diamond (carbon), Cd on a lattice site, charge -1, spin 1/2, about C3v symmetry, nucleus: C with 3 C at 1.49 Å and 1 Cd at 1.94 Å, with the most spin
functional: HSE06
isotropic ¹³C hyperfine coupling constant: 71.6 MHz
anisotropic ¹³C HFC A_aniso (A∥ = A_iso + 2A_aniso): 56.0 MHz
site spin magnetisation (Voronoi-cell integration): 0.451 electrons
local s-channel spin population (PAW-sphere projection): 0.020 electrons
spin-up minus spin-down p occupation in the atom's PAW sphere: 0.303 electrons

4H-SiC (P63mc), C on Si's site next to Cl on C's site, 4H polytype, charge 0, spin 1/2, on the hexagonal site of C and the quasi-cubic site of Si, about Cs symmetry, nucleus: C with 4 Si at 1.83 to 1.89 Å, 1.83 Å from the atom with the most spin
functional: DD-PBE0 on HSE06 geometries
isotropic ¹³C hyperfine coupling constant: 26.6 MHz
anisotropic ¹³C HFC A_aniso (A∥ = A_iso + 2A_aniso): 1.92 MHz
site spin magnetisation (Voronoi-cell integration): 0.030 electrons

monoclinic ZrO2 (P21/c), C on O's site next to Nb on Zr's site, charge -2, spin 1/2, on the O site with 4 Zr at a mean 2.21 Å, about C1 symmetry, nucleus: C with 1 Nb at 2.02 Å and 3 Zr at 2.15 to 2.21 Å, part of the defect, 2.02 Å from the atom with the most spin
functional: HSE06
isotropic ¹³C hyperfine coupling constant: -14.1 MHz
anisotropic ¹³C HFC A_aniso (A∥ = A_iso + 2A_aniso): 2.67 MHz
site spin magnetisation (Voronoi-cell integration): -0.001 electrons
local s-channel spin population (PAW-sphere projection): -0.002 electrons
spin-up minus spin-down p occupation in the atom's PAW sphere: -0.013 electrons

ferroelectric orthorhombic hafnia, pair made of a substitutional C impurity at the O site and a substitutional C impurity at the O site, charge +1, spin 1/2, on the O site with 4 Hf at a mean 2.18 Å and the O site with 4 Hf at a mean 2.18 Å, about C1 symmetry, nucleus: C with 1 C at 1.31 Å and 4 Hf at 2.26 to 2.86 Å, part of the defect, 1.31 Å from the atom with the most spin
functional: r2SCAN on HSE06 geometries
remark: the electron may be partly the host's own; in a test radical the isotropic part was over 25% off the all-electron value
isotropic ¹³C hyperfine coupling constant: 2.20 MHz
anisotropic ¹³C HFC A_aniso (A∥ = A_iso + 2A_aniso): 22.2 MHz

sapphire (aluminum oxide), pair made of a substitutional F impurity at the O site and a substitutional C impurity at the Al site, charge +1, spin 1/2, about C1 symmetry, nucleus: C with 3 O at 1.39 to 1.40 Å, part of the defect and with the most spin
functional: r2SCAN on HSE06 geometries
remark: in a test radical the isotropic part was over 25% off the all-electron value
isotropic ¹³C hyperfine coupling constant: 441 MHz
anisotropic ¹³C HFC A_aniso (A∥ = A_iso + 2A_aniso): 83.8 MHz

wurtzite aluminum nitride (#186), pair made of a substitutional Sc impurity at the Al site and a substitutional C impurity at the N site, charge 0, spin 1/2, about C3v symmetry, nucleus: C with 3 Al at 1.94 to 1.95 Å and 1 Sc at 2.12 Å, part of the defect and with the most spin
functional: HSE06
isotropic ¹³C hyperfine coupling constant: 37.5 MHz
anisotropic ¹³C HFC A_aniso (A∥ = A_iso + 2A_aniso): 61.3 MHz
site spin magnetisation (Voronoi-cell integration): 0.680 electrons
local s-channel spin population (PAW-sphere projection): 0.017 electrons
spin-up minus spin-down p occupation in the atom's PAW sphere: 0.345 electrons